bare TiN(100), reaction [C8H17S]* + Ru(tmm)(CO)3 → [C8H17S]Ru(tmm)(CO)2* + CO (Ru(tmm)(CO)3 = tricarbonyl(trimethylenemethane)ruthenium) at a full inhibitor layer of 1-octanethiol (bound by OctSH → C8H17S* + ½ H2; 5.6 per nm²), less one molecule per cell,, 1.78 nm² cell; rev-vdW-DF2//r²SCAN+rVV10 (remark: not checked against measurements; from a constrained structure, not a true saddle; its electronic state is in doubt; the reference layer relaxed to a lower form); activation energy from the adsorbed state: 3.49 eV
a-HfO2 slab with 6.7 surface OH per nm², reaction OctPO3H2* → OctPO3H2 at a full inhibitor layer of octylphosphonic acid (bound by OctPO3H2 + OH* → PC8H17O3* + H* + H2O; 5.0 per nm²), in-plane cell area 1.19 nm²; ωB97M-V//r²SCAN+rVV10 (remark: r2SCAN+rVV10 missed its lab check on layers' densities and losses; from a constrained structure, not a true saddle; one patch of a glass that a learned potential made); activation barrier: 0.49 eV